Simulation summary

Cu2O3 (Cmmm) was studied in r²SCAN, where its computed band gap equals 0.00 eV.
MnCoAl (P-3m1) was studied in r²SCAN, where its net magnetization equals 0.34 μB/atom.
ordered Ga0.5Al0.5Te (#4) was studied in r2SCANh, where its formation enthalpy equals -0.51 eV/atom.
Hf2Mn2CoGa (#12) was studied in r²SCAN, where its bulk modulus K equals 133 GPa.
V5Tc5O24 (#18) was studied in HSE06, where its computed direct gap Eg^dir equals 1.54 eV, its theoretical density equals 3.53 g/cm3 and its decomposition energy ΔEd (compound minus competing phases) equals 22 meV atom⁻¹.
Within r2SCAN+rVV10, Ti2S3 (dititanium trisulfide) (#36) is found to have a V/N of 17.4 Å^3/atom.
Within r²SCAN, Zr2Ir3Pt3 (#47) (species: H2 N2 O2, one step: N2) is found to have an energy release (−ΔE) on reactive uptake of H2 of 0.00 eV per molecule, a H2 uptake by weight in the first reaction step of 0.00 %, an energy release (−ΔE) on reactive uptake of N2 of 1.51 eV per molecule, a N2 uptake by weight in the first reaction step of 1.4 %, an energy release (−ΔE) on reactive uptake of O2 of 8.02 eV per molecule and an O2 uptake by weight in the first reaction step of 2.4 %.
Within r2SCAN+U, NiScRhO5 (#14) is found to have a formation enthalpy of -1.84 eV/atom.